At the r2SCAN level, majindeite (Mg2Mo3O8) (remark: signs depend on the cell's orientation) shows a second-harmonic coefficient (d33) of 8.26 pm/V and a second-harmonic coefficient (d31) of -7.27 pm/V.
According to r2SCAN, Ba3Ir2H12 in P-3m1, #164 has a mean phonon frequency (Ba) of 85 cm-1, a mean phonon frequency (Ir) of 108 cm-1 and a mean phonon frequency (H) of 1111 cm-1.
At the HSE06+SOC level, holes in calcium pyroniobate in Fd-3m, #227 shows a highest power factor over relaxation time (300 K) of 15 ×10¹⁰ W/(m K² s), a highest power factor over relaxation time (600 K) of 24 ×10¹⁰ W/(m K² s) and a highest power factor over relaxation time (900 K) of 25 ×10¹⁰ W/(m K² s).
At the r2SCAN level, Cu2HgSiSe2S2 in C2, #5 (at 300 K) shows a frequency below which heat is carried (50%) of 24 cm-1 and a frequency below which heat is carried (90%) of 70 cm-1.
According to r2SCAN, Ca2SnGeN4 in Pmn21, #31 has a powder d of 1.45 pm/V, a largest d with pump and harmonic polarised alike of 2.46 pm/V and a Miller ratio of 0.016 pm/V.
At the r2SCAN+U level, lithium manganese borate in P-6, #174 shows a rms displacement along one axis at 298 K (Li) of 0.106 Å, a rms displacement along one axis at 298 K (Mn) of 0.090 Å, a rms displacement along one axis at 298 K (B) of 0.079 Å and a rms displacement along one axis at 298 K (O) of 0.094 Å.
At the HSE06+SOC level, InGaAlSb3 in Imm2, #44 shows a undoped Seebeck coefficient (600 K) of -399 μV/K and a undoped Seebeck coefficient (900 K) of -274 μV/K.
According to r2SCAN, CaTiN2 in Pmmn, #59 has a strongest Raman line of 844 cm-1, a strongest Raman line percent of area of 28, a strongest Raman line efficiency of 1900 ×10⁻⁹ per cm per sr, a total Raman efficiency of 6800 ×10⁻⁹ per cm per sr and a mean electronic permittivity of 7.52.